Calculated properties

Os2NbLu (P4/mmm) by DFT-r2SCAN → E_form -0.39 eV/atom
Ti2CoAl (Fm-3m) by DFT-PBE → E_form -0.31 eV/atom
ZnCoO4H4 (Cm) by r²SCAN+rVV10 → E_form -1.18 eV/atom
V2MgO6 (C2/c) by DFT-r2SCAN → E_form -2.68 eV/atom; vs experimental value: V2MgO6 (C2/m): formation enthalpy = -526.19 kcal/mol (298 K)